Computed values

When CHOH coadsorbed with acac on Mo(110) (acac preadsorbed at 2.3 nm⁻²) (1.75 nm² cell, acac: acetylacetonate) is calculated with rev-vdW-DF2 (remark: the layer has a lower arrangement that the search missed), the shortest C–Mo bond length between adsorbate and surface is 2.17 Å, the shortest H–Mo bond length between adsorbate and surface is 2.12 Å, the shortest O–Mo bond length between adsorbate and surface is 2.35 Å, the internal C-H bond length of the adsorbate is 1.13 Å, the internal C-O bond length of the adsorbate is 1.45 Å and the internal O-H bond length of the adsorbate is 1.00 Å.